## monoclinic gallium(III) oxide, lithium–beryllium complex (Li_Ga–Be_Ga), in its lowest form at each charge
HSE06 results
remark: the supercell may bias an open shell's anisotropy; not checked against measurements
formation energy relative to the unstrained crystal at -1.5% hydrostatic volume strain, defect charge 0: -24 meV
formation energy relative to the unstrained crystal at +1.5% hydrostatic volume strain, defect charge 0: 11 meV
change in defect formation energy at -2% biaxial strain in the (001) plane for charge state 0: 298 meV
change in defect formation energy at +2% biaxial strain in the (001) plane for charge state 0: -381 meV
ΔEf (q = 0) at -1% strain under uniaxial stress along [100]: 142 meV
ΔEf (q = 0) at +1% strain under uniaxial stress along [100]: -142 meV

## 4H-silicon carbide, nitrogen–phosphorus complex (N_i–P_Si), in its lowest form at each charge
HSE06 results
remark: not checked against measurements
ΔEf (q = +1, EF = E_VBM) at a hydrostatic volume change ΔV/V0 = -1.5%: 190 meV
ΔEf (q = +1, EF = E_VBM) at a hydrostatic volume change ΔV/V0 = +1.5%: -182 meV
formation energy at -2% (001) biaxial strain relative to the unstrained crystal, charge state +1, Fermi level at the valence band maximum: 595 meV
formation energy at +2% (001) biaxial strain relative to the unstrained crystal, charge state +1, Fermi level at the valence band maximum: -427 meV
formation energy at -1% strain under [100] uniaxial stress relative to the unstrained crystal, charge state +1, energetically most favourable orientation, Fermi level at the valence band maximum: 55 meV
formation energy at +1% strain under [100] uniaxial stress relative to the unstrained crystal, charge state +1, energetically most favourable orientation, Fermi level at the valence band maximum: -138 meV

## zincblende indium(III) phosphide, tin–oxygen complex (Sn_In–O_P), in its lowest form at each charge
HSE06 results
remark: the pair may not be bound
ΔEf (q = +2, EF = E_VBM) at a hydrostatic volume change ΔV/V0 = -1.5%: -48 meV
ΔEf (q = +2, EF = E_VBM) at a hydrostatic volume change ΔV/V0 = +1.5%: 41 meV
ΔEf at -2% biaxial strain in the (001) plane, lowest-energy defect orientation, q = +2, EF = E_VBM: 58 meV
ΔEf at +2% biaxial strain in the (001) plane, lowest-energy defect orientation, q = +2, EF = E_VBM: 260 meV
formation energy at -1% strain under [110] uniaxial stress relative to the unstrained crystal, charge state +2, energetically most favourable orientation, Fermi level at the valence band maximum: 58 meV
formation energy at +1% strain under [110] uniaxial stress relative to the unstrained crystal, charge state +2, energetically most favourable orientation, Fermi level at the valence band maximum: 38 meV

## HfZrO4 (space group Pc), Ga on Hf's site next to N on O's site, an ordered alloy, in its lowest form at each charge
HSE06 results
remark: not checked against measurements
ΔEf (q = +2, EF = E_VBM) at a hydrostatic volume change ΔV/V0 = -1.5%: 61 meV
ΔEf (q = +2, EF = E_VBM) at a hydrostatic volume change ΔV/V0 = +1.5%: -83 meV
formation energy at -2% (001) biaxial strain relative to the unstrained crystal, charge state +2, Fermi level at the valence band maximum: 4 meV
formation energy at +2% (001) biaxial strain relative to the unstrained crystal, charge state +2, Fermi level at the valence band maximum: -104 meV
change in defect formation energy at -1% strain under uniaxial stress along [100], charge state +2, Fermi level at the VBM: 60 meV
change in defect formation energy at +1% strain under uniaxial stress along [100], charge state +2, Fermi level at the VBM: -73 meV

## carbon (C) (space group Fd-3m), tin–oxygen complex (Sn_C–O_C), in its lowest form at each charge
HSE06 results
ΔEf (q = -1, EF = E_VBM) at a hydrostatic volume change ΔV/V0 = -1.5%: 851 meV
ΔEf (q = -1, EF = E_VBM) at a hydrostatic volume change ΔV/V0 = +1.5%: -834 meV
ΔEf at -2% biaxial strain in the (001) plane, lowest-energy defect orientation, q = -1, EF = E_VBM: 1556 meV
ΔEf at +2% biaxial strain in the (001) plane, lowest-energy defect orientation, q = -1, EF = E_VBM: -2366 meV
formation energy at -1% strain under [110] uniaxial stress relative to the unstrained crystal, charge state -1, energetically most favourable orientation, Fermi level at the valence band maximum: 132 meV
formation energy at +1% strain under [110] uniaxial stress relative to the unstrained crystal, charge state -1, energetically most favourable orientation, Fermi level at the valence band maximum: -767 meV

## zincblende gallium(III) arsenide (space group F-43m), lithium–gallium complex (Li_i–Ga_As), in its lowest form at each charge
HSE06 results
ΔEf (q = -1, EF = E_VBM) at a hydrostatic volume change ΔV/V0 = -1.5%: 79 meV
ΔEf (q = -1, EF = E_VBM) at a hydrostatic volume change ΔV/V0 = +1.5%: -79 meV
ΔEf at -2% biaxial strain in the (001) plane, lowest-energy defect orientation, q = -1, EF = E_VBM: 40 meV
ΔEf at +2% biaxial strain in the (001) plane, lowest-energy defect orientation, q = -1, EF = E_VBM: -259 meV
formation energy at -1% strain under [110] uniaxial stress relative to the unstrained crystal, charge state -1, energetically most favourable orientation, Fermi level at the valence band maximum: -36 meV
formation energy at +1% strain under [110] uniaxial stress relative to the unstrained crystal, charge state -1, energetically most favourable orientation, Fermi level at the valence band maximum: -69 meV

## corundum (aluminum oxide), yttrium–calcium complex (Y_Al–Ca_Al), in its lowest form at each charge
HSE06 results
remark: the supercell may bias an open shell's anisotropy; not checked against measurements
formation energy relative to the unstrained crystal at -1.5% hydrostatic volume strain, defect charge 0: 588 meV
formation energy relative to the unstrained crystal at +1.5% hydrostatic volume strain, defect charge 0: -581 meV
change in defect formation energy at -2% biaxial strain in the (001) plane for charge state 0: 1574 meV
change in defect formation energy at +2% biaxial strain in the (001) plane for charge state 0: -1540 meV
E_form(ε = -1%) − E_form(ε = 0), uniaxial σ ∥ [100], q = 0, lowest-energy orientation: 240 meV
E_form(ε = +1%) − E_form(ε = 0), uniaxial σ ∥ [100], q = 0, lowest-energy orientation: -313 meV

## c-silicon, iron–gold complex (Fe_i–Au_Si), in its lowest form at each charge
HSE06 results
remark: the spin is unsure
formation energy relative to the unstrained crystal at -1.5% hydrostatic volume strain, defect charge 0: 78 meV
formation energy relative to the unstrained crystal at +1.5% hydrostatic volume strain, defect charge 0: -77 meV
ΔEf at -2% biaxial strain in the (001) plane, lowest-energy defect orientation, q = 0: -19 meV
ΔEf at +2% biaxial strain in the (001) plane, lowest-energy defect orientation, q = 0: -371 meV
E_form(ε = -1%) − E_form(ε = 0), uniaxial σ ∥ [110], q = 0, lowest-energy orientation: -45 meV
E_form(ε = +1%) − E_form(ε = 0), uniaxial σ ∥ [110], q = 0, lowest-energy orientation: -95 meV

## CuAu-I ordered InGaAs2 (space group P-4m2), niobium on the gallium site, an ordered alloy, in its lowest form at each charge
HSE06 results
remark: not checked against measurements
ΔEf (q = +1, EF = E_VBM) at a hydrostatic volume change ΔV/V0 = -1.5%: 49 meV
ΔEf (q = +1, EF = E_VBM) at a hydrostatic volume change ΔV/V0 = +1.5%: -46 meV
formation energy at -2% (001) biaxial strain relative to the unstrained crystal, charge state +1, Fermi level at the valence band maximum: 176 meV
formation energy at +2% (001) biaxial strain relative to the unstrained crystal, charge state +1, Fermi level at the valence band maximum: -134 meV
change in defect formation energy at -1% strain under uniaxial stress along [100] of the tetragonal cell for charge state +1, Fermi level at the VBM: 80 meV
change in defect formation energy at +1% strain under uniaxial stress along [100] of the tetragonal cell for charge state +1, Fermi level at the VBM: -8 meV

## alpha-quartz silicon dioxide, magnesium–fluorine complex (Mg_Si–F_O), in its lowest form at each charge
HSE06 results
remark: the supercell may bias an open shell's anisotropy; not checked against measurements
formation energy relative to the unstrained crystal at -1.5% hydrostatic volume strain, defect charge 0: 52 meV
formation energy relative to the unstrained crystal at +1.5% hydrostatic volume strain, defect charge 0: -53 meV
change in defect formation energy at -2% biaxial strain in the (001) plane for charge state 0: 81 meV
E_form(ε = -1%) − E_form(ε = 0), uniaxial σ ∥ [100], q = 0, lowest-energy orientation: 4 meV
E_form(ε = +1%) − E_form(ε = 0), uniaxial σ ∥ [100], q = 0, lowest-energy orientation: -47 meV

## rhombohedral LaAlO3 (space group R-3c), Mg on Al's site next to a vacancy of O, in its lowest form at each charge
HSE06 results
remark: rough, as the host's stress is far from linear; not checked against measurements
ΔEf (q = +1, EF = E_VBM) at a hydrostatic volume change ΔV/V0 = -1.5%: 88 meV
ΔEf (q = +1, EF = E_VBM) at a hydrostatic volume change ΔV/V0 = +1.5%: -94 meV
formation energy at +2% (001) biaxial strain relative to the unstrained crystal, charge state +1, Fermi level at the valence band maximum: -155 meV
formation energy at -1% strain under [100] uniaxial stress relative to the unstrained crystal, charge state +1, energetically most favourable orientation, Fermi level at the valence band maximum: 86 meV
formation energy at +1% strain under [100] uniaxial stress relative to the unstrained crystal, charge state +1, energetically most favourable orientation, Fermi level at the valence band maximum: 4 meV

## wurtzite aluminum nitride, titanium–germanium complex (Ti_Al–Ge_Al), in its lowest form at each charge
HSE06 results
remark: not checked against measurements
ΔEf (q = -1, EF = E_VBM) at a hydrostatic volume change ΔV/V0 = -1.5%: 225 meV
ΔEf (q = -1, EF = E_VBM) at a hydrostatic volume change ΔV/V0 = +1.5%: -224 meV
formation energy at -2% (001) biaxial strain relative to the unstrained crystal, charge state -1, Fermi level at the valence band maximum: 513 meV
formation energy at +2% (001) biaxial strain relative to the unstrained crystal, charge state -1, Fermi level at the valence band maximum: -549 meV
formation energy at -1% strain under [100] uniaxial stress relative to the unstrained crystal, charge state -1, energetically most favourable orientation, Fermi level at the valence band maximum: 92 meV
formation energy at +1% strain under [100] uniaxial stress relative to the unstrained crystal, charge state -1, energetically most favourable orientation, Fermi level at the valence band maximum: -106 meV

## HfSiO4 (space group I41/amd), P on Si's site next to Ti on Hf's site, in its lowest form at each charge
HSE06 results
remark: not checked against measurements
ΔEf (q = +1, EF = E_VBM) at a hydrostatic volume change ΔV/V0 = -1.5%: -192 meV
ΔEf (q = +1, EF = E_VBM) at a hydrostatic volume change ΔV/V0 = +1.5%: 181 meV
formation energy at -2% (001) biaxial strain relative to the unstrained crystal, charge state +1, Fermi level at the valence band maximum: -420 meV
formation energy at +2% (001) biaxial strain relative to the unstrained crystal, charge state +1, Fermi level at the valence band maximum: 286 meV
formation energy at -1% strain under [100] uniaxial stress relative to the unstrained crystal, charge state +1, energetically most favourable orientation, Fermi level at the valence band maximum: -94 meV
formation energy at +1% strain under [100] uniaxial stress relative to the unstrained crystal, charge state +1, energetically most favourable orientation, Fermi level at the valence band maximum: 75 meV

## wurtzite GaN (space group P63mc), As on N's site next to Be on Ga's site, in its lowest form at each charge
HSE06 results
remark: not checked against measurements
ΔEf (q = -1, EF = E_VBM) at a hydrostatic volume change ΔV/V0 = -1.5%: 182 meV
ΔEf (q = -1, EF = E_VBM) at a hydrostatic volume change ΔV/V0 = +1.5%: -181 meV
formation energy at -2% (001) biaxial strain relative to the unstrained crystal, charge state -1, Fermi level at the valence band maximum: 302 meV
formation energy at +2% (001) biaxial strain relative to the unstrained crystal, charge state -1, Fermi level at the valence band maximum: -452 meV
formation energy at -1% strain under [100] uniaxial stress relative to the unstrained crystal, charge state -1, energetically most favourable orientation, Fermi level at the valence band maximum: -11 meV
formation energy at +1% strain under [100] uniaxial stress relative to the unstrained crystal, charge state -1, energetically most favourable orientation, Fermi level at the valence band maximum: -102 meV

## monoclinic zirconium dioxide (space group P21/c), germanium–germanium complex (Ge_Zr–Ge_Zr), in its lowest form at each charge
HSE06 results
remark: not checked against measurements
formation energy relative to the unstrained crystal at -1.5% hydrostatic volume strain, defect charge 0: -97 meV
formation energy relative to the unstrained crystal at +1.5% hydrostatic volume strain, defect charge 0: 92 meV
change in defect formation energy at -2% biaxial strain in the (001) plane for charge state 0: -780 meV
change in defect formation energy at +2% biaxial strain in the (001) plane for charge state 0: 463 meV
ΔEf (q = 0) at -1% strain under uniaxial stress along [100]: -61 meV
ΔEf (q = 0) at +1% strain under uniaxial stress along [100]: 65 meV

## cubic yttria (space group Ia-3), germanium–aluminum complex (Ge_Y–Al_Y), in its lowest form at each charge
HSE06 results
remark: not checked against measurements
ΔEf (q = -1, EF = E_VBM) at a hydrostatic volume change ΔV/V0 = -1.5%: -109 meV
ΔEf (q = -1, EF = E_VBM) at a hydrostatic volume change ΔV/V0 = +1.5%: 88 meV
ΔEf at -2% biaxial strain in the (001) plane, lowest-energy defect orientation, q = -1, EF = E_VBM: -282 meV
ΔEf at +2% biaxial strain in the (001) plane, lowest-energy defect orientation, q = -1, EF = E_VBM: -13 meV
formation energy at -1% strain under [110] uniaxial stress relative to the unstrained crystal, charge state -1, energetically most favourable orientation, Fermi level at the valence band maximum: -69 meV
formation energy at +1% strain under [110] uniaxial stress relative to the unstrained crystal, charge state -1, energetically most favourable orientation, Fermi level at the valence band maximum: -18 meV